First-principles data

Compound; Case; Theory; Remark; Result
reaction 3/10 Mo3Si(s) + MoCl5(g) → 19/10 MoCl2(s) + 3/10 SiCl4(g); -; optB88-vdW//rev-vdW-DF2; this method missed its lab check, putting depositions too far uphill; "reaction energy from total electronic energies -2.92 eV; Δ_rG at 200 °C, p_i = 1 bar for every gas -2.00 eV; Δ_rG at 300 °C, p_i = 1 bar for every gas -1.82 eV; Δ_rG at 400 °C, p_i = 1 bar for every gas -1.64 eV"
(101) face of alpha-cristobalite SiO₂ carrying 4.9 hydroxyls per square nanometre as single silanols; Al atom (bonded to C, and to O of the surface) of intact adsorbed AlMe, coverage 0.61 per nm²; r²SCAN ΔSCF on r²SCAN+rVV10 geometries; not checked against measurements; "core-level Al 2p3/2 binding-energy shift (relative to Al bonded to C in gaseous AlMe) -2.25 eV; initial-state part of the Al 2p3/2 shift (relative to Al bonded to C in gaseous AlMe) -0.77 eV; final-state (screening) part of the Al 2p3/2 shift (relative to Al bonded to C in gaseous AlMe) -1.48 eV"
m-HfO₂; Ni_Hf, net spin 2 μB at charge 0 and 1 μB at charge -1; DD-r²SCAN; "the spin is unsure; a lower electronic state was found; the carrier changes its orbital on the way; the host also self-traps holes; such barriers missed their lab check, and real ones can be far lower"; hole capture barrier from Marcus theory (initial charge state -1) 0.01 eV
amorphous Ga-Zn-O with Ga:Zn = 5:1; Ga atom (bonded to 5 O at 1.82 to 2.17 Å), defect-free, quenched sample 1; HSE06 on r²SCAN geometries; "such values missed their lab check; a learned potential made the glass"; ⁷¹Ga QCC (C_Q) -18.2 MHz
amorphous multicomponent oxide with In, Ga and Zn cations in a mole ratio of 1:3:6; "Ga atom (bonded to 4 O; 3.62 Å from the defect) at an O vacancy holding one H (charge +1; as H on metal; the missing O was bonded to 2 Ga and 2 Zn; nearest metals Ga at 1.8 Å, Ga at 2.3 Å, Zn at 2.3 Å, Zn at 2.5 Å and Zn at 3.2 Å)"; r2SCAN; "such values missed their lab check; a learned potential made the glass"; "⁷¹Ga QCC (C_Q) -15.5 MHz; quadrupolar asymmetry parameter η_Q 0.76"
beta-Si₃N₄; As_Si, charge -1, As relaxed off the site, like an interstitial beside a vacancy, no free-carrier scattering, 1e20 defects/cm³, averaged over directions; HSE06 (partly with r²SCAN force constants) + T-matrix and Boltzmann transport; "the same calculation in r2SCAN missed its lab check on dopants that give free carriers; the defect's scattering is probably a little low; may not be converged in the phonon mesh; this method makes the pure crystal's conductivity far too high"; 300 K thermal resistivity rise due to defects 7.3 m K/kW
post-reaction complex for the gas-phase ligand metathesis ZrF₄ + SiH₂Cl₂ → ZrClF₃ + SiH₂ClF; singlet; PW6B95-D3(BJ)//ωB97X-D3(BJ); not checked against measurements; 298 K enthalpy referenced to the isolated reactants -55.0 kJ/mol
an interstitial O2 molecule in amorphous In-Ga-Zn oxide (In:Ga:Zn = 2:1:1); charge -2, as a peroxide ion, with O bonded to Zn at 2.21 Å, In at 2.25 Å, and O bonded to Zn at 2.04 Å, In at 2.13 Å, In at 2.24 Å; r2SCAN; a learned potential made the glass; "r(O–O) 1.467 angstrom; highest local vibrational mode frequency of the defect (harmonic, frozen host) 902 cm^-1; mean q_Bader of that O -0.71 e"